Calculated properties

diamond cubic Si (Fd-3m), Pt on Si's site next to interstitial O, charge 0, Cs symmetry by HSE06 at r²SCAN's lattice -> mean O–Si distance over 2 neighbors of the defect O atom in a 64-site cell with one k-point 1.625 Å